When Au3Zn in Cmce is calculated with rSCAN, the density of states within about 0.4 eV of the Fermi energy is 0.210 states/eV per atom.
When ScAlBr4Cl2 in P-1 is calculated with GGA-PBE, the formation energy per atom is -1.49 eV/atom.
We ran GGA-PBEsol on the (010) surface of AgTlTe in Pnma (4.8 Å film) and found that its ionization potential (IP) is 4.00 eV.
We ran GGA-PBEsol on In2B2N2AsP in Pm and found that its volume per atom is 14.2 Å3/atom.